Calculated properties

[r2SCAN+rVV10] C4H16Cl4FeN2 in P21/c, at 1.5 GPa: highest spin magnetic moment among all atomic sites = 3.467 μB
[M06-SX] triclinic C14H22CuN4 in P-1: highest spin magnetic moment among all atomic sites = 0.690 μB